crystal, system, method, remark, reaction energy (each species adsorbed separately) [eV]
CoCl₂(ad) → CoCl(ad) + Cl(ad) on Co/Si-terminated CoSi(100) precovered with 5.1 × 10¹⁴ I atoms/cm², slab cell with a surface area of 1.17 nm², r2SCAN+rVV10//rev-vdW-DF2, "this method puts whole depositions too far uphill; the energy of spin polarization is rev-vdW-DF2's; the layer rearranges into a higher form than its reference, and a lower one may exist; the search may have missed a lower arrangement of the layer; the slab's lower magnetic state isn't used", 0.09
CF₂C(O)O* → CF₂* + CO₂* on Rh(100), -, r2SCAN+rVV10//rev-vdW-DF2, not checked against measurements, -0.39